Computed values

LaRhPtAs2 (No. 129) was studied in r²SCAN (remark: metallic, and in good metals electrons carry most of the heat), where its B/G equals 2.71, its vl equals 4.52 km s⁻¹, its transverse sound velocity equals 2.25 km s⁻¹, its average sound velocity equals 2.52 km s⁻¹, its Debye characteristic temperature equals 280 K and its minimum lattice thermal conductivity κ_min equals 0.70 W/(m·K).

C4HBr2NO2 (No. 14) was studied in r2SCAN+rVV10, where its B/G equals 2.38, its vl equals 2.99 km s⁻¹, its transverse sound velocity equals 1.55 km s⁻¹, its average sound velocity equals 1.74 km s⁻¹, its Debye characteristic temperature equals 210 K and its minimum lattice thermal conductivity κ_min equals 0.56 W/(m·K).